Computed values

- gaseous Al(dmae), name: (2-dimethylaminoethoxo)aluminium: G0W0@ωB97X-D3(BJ)//ωB97X-D3(BJ) binding energy of the occupied level numbered 1 from the HOMO, degenerate sets counted once 7.3 eV
- clean InN(10-10), reaction Ga(CH3)3(g) → Ga(CH3)2* + CH3* (dissociative adsorption; Ga(CH3)2 goes to the N atom and CH3 to the In atom) at two top atoms that face each other across a trough (bare In and bare N), 1.61 nm² cell: r2SCAN+rVV10 Ga-N bond length of the newly formed bond in the product 1.92 angstrom, C-In bond length of the newly formed bond in the product 2.20 angstrom
- in-plane Zn diffusion at the Rh(111)/TiN(111) coincidence interface (N-terminated TiN), coincidence-site match of 16:13 surface cells, θ = 13.9°, TiN strain -0.4%, -0.4%: RPBE (remark: the same calculation in r2SCAN missed its lab check; an idealized interface) ΔE$_{sub}$ of Zn relative to the most stable Zn state there 0.00 eV, energy of the Zn–vacancy pair on the Rh lattice sites above the Zn ground-state configuration there 0.31 eV
- Co replacing Ni at the coincidence heterointerface of NiAl(110) and the Ta-terminated (0001) face of WC-prototype TaN, Γ = 1/1.51 atoms/nm², 13:20 interface supercell, twisted by 16.1°, TaN lattice strained 1.5% and -0.6%: r²SCAN (remark: not checked against measurements; an idealized interface, with no sites tried inside the TaN) solute binding energy at the most stable site relative to a substitutional site in bulk NiAl, negative if bound -0.14 eV